First-principles data

[HSEsol] Zn2P2S6 [C2/m]: theoretical lowest direct bandgap = 3.55 eV, theoretical density = 3.16 g/cm^3, energy relative to competing phases = -2 meV atom⁻¹ [measured: density = 3.18 g/cm³ (monoclinic)]
[DFT-r2SCAN] N1 O1 Rb1 Si1 [Pca21, orthorhombic]: magnetic moment = 0.0 Bohr magnetons per atom
[r2SCAN+U] Ba1 Co1 O6 Si2 [C2/c, monoclinic] (remark: the magnetic order is undecided): maximum atomic magnetic moment μ_max = 2.54 Bohr magnetons, net magnetization = 0.00 T, energetic preference for ferromagnetism over the lowest-lying alternative ordering = 0.0 meV per magnetic atom
[DFT-r2SCAN] Fe2 Ge2 La1 [I4/mmm, tetragonal]: enthalpy of formation = -0.4 eV/atom
[r2SCAN+U] CoCrO4 [I-4]: maximum atomic magnetic moment μ_max = 2.46 Bohr magnetons, net magnetization = 0.00 T, energetic preference for ferromagnetism over the lowest-lying alternative ordering = -9 meV per magnetic atom
[DFT-r2SCAN] rocksalt LaSe [Fm-3m, cubic]: magnetic moment = 0.0 Bohr magnetons per atom
[DFT-r2SCAN] ScTiSi2 [Amm2]: theoretical density = 3.78 g/cm^3, energy relative to competing phases = 53 meV atom⁻¹, cohesive energy (E_coh) = 5.29 eV/atom, density of states at the Fermi level = 0.43 per eV per atom
[r2SCAN+rVV10] Au1 Cs2 I6 In1 [I4/mmm, tetragonal]: volume per atom = 42 Å³/atom
[DFT-HSE06] Ho2 Mg1 O4 [Fd-3m, cubic] (remark: 4f levels left out): theoretical electronic band gap = 5.5 eV
[DFT-HSE06] Cs1 O3 V1 [Pbcm, orthorhombic]: theoretical electronic band gap = 4.7 eV [measured: optical gap = 3.37 eV (powder, indirect, Tauc plot)]
[r2SCAN+U+rVV10] F6 Mn1 Pt1 [R-3, rhombohedral]: magnetic moment = 0.0 Bohr magnetons per atom
[DFT-r2SCAN] antiperovskite Na3HTe: magnetic moment = 0.0 Bohr magnetons per atom
[r2SCAN+U] Fe7 O10 [P-1, triclinic]: volume per atom = 10 Å³/atom
[r2SCAN+rVV10] K1 Nb1 O6 Pb1 Tc1 [Ima2, orthorhombic]: volume per atom = 14 Å³/atom
[DFT-r2SCAN] PdBe2 [P63/mmc]: magnetic moment = 0.0 Bohr magnetons per atom
[DFT-r2SCAN] S3 Sn1 Tl2 [P21/m, monoclinic]: theoretical electronic band gap = 0.9 eV [measured: S3 Sn1 Tl2 (monoclinic, C2/m): band gap = 1.44 eV]
[PBEsol+U+V] FeZrF6 [P-1]: d-state share of the valence band edge calculated with PBEsol+U+V = 85 %, mean Hubbard parameter U from linear-response calculations = 7.23 eV, mean extended Hubbard parameter V for metal–ligand pairs (linear response) = 1.28 eV
[DFT-PBE] Ge1 La1 N1 O2 [P212121, orthorhombic]: volume per atom = 15 Å³/atom
[r2SCAN+rVV10] As2 S1 Sn1 [Pmn21, orthorhombic]: enthalpy of formation = -0.3 eV/atom
[r2SCAN+rVV10] spinel CdGa2O4 [Fd-3m, cubic]: shear elastic modulus = 57 GPa, Young's modulus = 156 GPa
[DFT-r2SCAN] O5 Y2 Zr1 [Cmc21, orthorhombic]: volume per atom = 16 Å³/atom
[r2SCAN+U] TiNbO4 [I41md]: maximum atomic magnetic moment μ_max = 0.65 Bohr magnetons, net magnetization = 0.00 T, energetic preference for ferromagnetism over the lowest-lying alternative ordering = -5 meV per magnetic atom
[DFT-r2SCAN] Al1 B1 Mn1 [Cmcm, orthorhombic]: magnetic moment = 0.0 Bohr magnetons per atom
[r2SCAN+rVV10] Cs1 Cu1 K4 Sb2 [R-3m, rhombohedral]: enthalpy of formation = -0.5 eV/atom
[DFT-r2SCAN] B1 Na1 O4 Si1 [I-4, tetragonal]: theoretical density = 2.79 g/cm^3, energy relative to competing phases = 7 meV atom⁻¹, cohesive energy (E_coh) = 6.05 eV/atom
[r2SCAN+rVV10] AgAu2I3 [C2/m]: compression modulus = 17 GPa
[PBE0] cubic CaZrF6 [Fm-3m]: volume per atom = 20 Å³/atom
[r2SCAN+rVV10] F3 Sn1 Tl1 [P1, triclinic]: shear elastic modulus = 6 GPa, Young's modulus = 16 GPa
[DFT-r2SCAN] Cu2 F6 Li1 [C2, monoclinic]: volume per atom = 10 Å³/atom
[derived from the RPA on formation and cohesion (on PBEsol's orbitals)] half-Heusler MgNiBi: ΔE_f per Mg atom (RPA) = -0.74 eV
[r2SCAN+U+rVV10] Cs2TiVCl6 [P-3m1]: magnetic moment = 0.0 Bohr magnetons per atom
[DFT-PBE] Cs5 Gd1 S4 [P42/nmc, tetragonal]: theoretical density = 2.91 g/cm^3, energy relative to competing phases = 85 meV atom⁻¹, cohesive energy (E_coh) = 3.22 eV/atom